{"formula": "LaCoSeO6", "sg": "P312", "case": "(11-22) surface, ending in O over 2 O, from the bulk band edges", "xc": "HSE06", "CBM depth below vacuum [eV]": 2.88}
{"formula": "anatase titanium(IV) oxide", "case": "missing O atom next to a H interstitial (v_O–H_i)", "xc": "HSE06", "remark": "the atom fills the vacancy", "binding energy (EF at the CBM, isolated defects minus complex) [eV]": 0.80, "binding energy (neutral defects, isolated defects minus complex) [eV]": 0.80}
{"formula": "chalcopyrite-ordered InGaAs2", "case": "As on the Ga site (AsGa)", "xc": "r2SCAN+rVV10 with HSE06 band edges", "remark": "further charges may be stable", "(2+/+) level relative to the valence band maximum [eV]": 0.35, "(2+/+) level's depth below the conduction band minimum [eV]": 0.51, "(+/0) level relative to the valence band maximum [eV]": 0.73, "(+/0) level's depth below the conduction band minimum [eV]": 0.13}
{"formula": "monoclinic Ba2Pd(PO4)2 (1 1 -1)", "sg": "C2/m", "case": "O termination above P, O, O, O and Ba, from the bulk band edges", "xc": "HSE06", "CBM depth below vacuum [eV]": 5.69}
{"formula": "orthorhombic In3Se2 (0 1 0)", "sg": "Fdd2", "case": "half a layer of In termination above Se", "xc": "r2SCAN+rVV10", "WF [eV]": 4.56}
{"formula": "Al4(P2S6)3", "sg": "C2", "case": "(001) surface, ending in 9 S over 3 P, from the bulk band edges", "xc": "HSE06", "E_vac − E_VBM [eV]": 6.87}
{"formula": "triclinic BiMgO(AsO4)", "sg": "P-1", "case": "(1 0 0) face, BiO termination above O, from the bulk band edges", "xc": "HSE06", "E_vac − E_VBM [eV]": 6.82}
{"formula": "Zn4SeS3", "sg": "R3m", "case": "F on Se's site", "xc": "r2SCAN with HSE06 band edges", "remark": "further charges may be stable", "(+/−) level relative to the valence band maximum [eV]": 2.01, "(+/−) level's depth below the conduction band minimum [eV]": 0.71}
{"formula": "orthorhombic YPdGa (1 0 0)", "sg": "Pnma", "case": "Y termination above Ga", "xc": "r2SCAN", "γ_surf [J m⁻²]": 1.43}
{"formula": "Zr3PdPt2In2Ga", "sg": "Amm2", "case": "(011) surface, ending in half a plane of In over ZrIn and, on the other side, ending in half a plane of In over Pt", "xc": "r2SCAN", "γ_avg [J m⁻²]": 1.69, "mean direction-averaged surface stress (tensile positive) [N/m]": 1.9}
{"formula": "orthorhombic MgCd2ZnO4", "sg": "Imma", "case": "missing Cd atom (VCd), site 4a at 0 0 0, in the growth that favours it most", "xc": "r2SCAN with HSE06 band edges", "energy of formation for net charge +2 with the electron chemical potential at the VBM [eV]": 2.56, "energy of formation for net charge -1 with the electron chemical potential at the VBM [eV]": 3.47, "energy of formation for net charge -2 with the electron chemical potential at the VBM [eV]": 4.02}
{"formula": "wurtzite aluminium nitride", "case": "interstitial O diffusion, charge state 0", "xc": "CCSD(T) embedded in RPA+", "remark": "r2SCAN's value in the smaller cell, where this and the later corrections are taken, differs from the larger cell's by 0.25 eV; this method missed its lab check", "activation energy for 3D migration [eV]": 2.05}
{"formula": "beta-Si3N4", "sg": "P63/m", "case": "Al on Si's site next to O on N's site", "xc": "r2SCAN", "remark": "the host may rearrange around Al_Si–O_N(-2)", "(0/2−) level relative to the valence band maximum [eV]": 4.10}
{"formula": "orthorhombic CuAlSeS", "sg": "I212121", "case": "Si dopant on an Al site (SiAl)", "xc": "DD-RSH-CAM", "(+/−) level relative to the valence band maximum [eV]": 2.63, "(+/−) level's depth below the conduction band minimum [eV]": 0.72}
{"formula": "rhombohedral CaBi2HfO6", "sg": "R3", "case": "small hole polaron", "xc": "r2SCAN", "polaron self-trapping energy [eV]": 0.72, "height of the level above the top of the valence band [eV]": 1.55, "energy cost of the lattice distortion [eV]": 0.83}
{"formula": "anti-CdCl2-type yttrium hypocarbide", "case": "dilute O dopant on a C site (OC)", "xc": "r2SCAN+rVV10", "solution enthalpy at the solid solubility limit [eV]": 0.34, "solute misfit volume [Å³ per solute atom]": -8.7}
{"formula": "baddeleyite (zirconium oxide)", "case": "Hf dopant on a Zr site next to a Mg dopant on a Zr site (HfZr–MgZr)", "xc": "PBE0", "(0/2−) level relative to the valence band maximum [eV]": 1.73}
{"formula": "tetragonal Ag2ZnSiTe4", "sg": "I-4", "case": "N dopant on a Te site (NTe), in the growth that favours it most", "xc": "r2SCAN+rVV10 with HSE06 band edges", "E_form (EF at midgap) [eV]": 3.03}
{"formula": "SrBi2O4", "sg": "C2/m", "case": "F on O's site, site 4i at 0.33 0 0.58", "xc": "HSE06", "remark": "further charges may be stable", "(+/−) level relative to the valence band maximum [eV]": 3.18, "(+/−) level's depth below the conduction band minimum [eV]": 0.60}
{"formula": "marcasite ruthenium diphosphide (1 1 0)", "case": "P termination above P and 2 Ru, from the bulk band edges", "xc": "HSE06", "CBM depth below vacuum [eV]": 5.03}
{"formula": "La2OSe2", "sg": "Pnma", "case": "(001) surface, ending in Se over La, La, O, Se and Se", "xc": "r2SCAN+rVV10", "outward relaxation of surface Se atoms relative to the slab center [angstrom]": -0.16}
{"formula": "monoclinic C10H10Cl4MnN2 (2 2 -1)", "sg": "C2/c", "case": "H (out of HCl) termination above half a layer of H, Cl (out of HCl) and CH", "xc": "r2SCAN+rVV10", "outward relaxation of surface H atoms relative to the slab center [angstrom]": 0.15}
{"formula": "4H-carborundum", "case": "C interstitial next to a N interstitial (C_i–N_i)", "xc": "r2SCAN", "remark": "N_i can rearrange into a lower defect", "binding energy (C_i^{•} + N_i^{×} -> (C_i-N_i)^{•}, isolated defects minus complex) [eV]": 4.20, "binding energy (C_i^{×} + N_i′ -> (C_i-N_i)′, isolated defects minus complex) [eV]": 2.56}
{"formula": "BaTiO3", "sg": "Amm2", "case": "Ba vacancy", "xc": "HSE06", "remark": "By its imaginary polar vibration the perfect crystal would distort at 0 K, and these numbers are for the undistorted form", "(2+/+) level relative to the valence band maximum [eV]": 0.90, "(2+/+) level's depth below the conduction band minimum [eV]": 3.02}